{"formula": "CH₃OH(ads) → CH₃O(ads) + H(ads) on Ru(0001) at a CH₂CHCH₂ precoverage of 2.9 nm⁻²", "case": "1.02 nm² cell", "xc": "rev-vdW-DF2", "remark": "this method missed its lab check on clean surfaces' barriers", "forward activation barrier from the adsorbed reactant [eV]": 0.53, "activation energy of the reverse reaction from the separately adsorbed products [eV]": 1.28}